Cu₂SnTe₃ (Cc); r²SCAN+rVV10; magnetic moment 0.00 Bohr magnetons per atom
kilchoanite (Ca₃Si₂O₇); r2SCAN; bulk modulus B0 92 GPa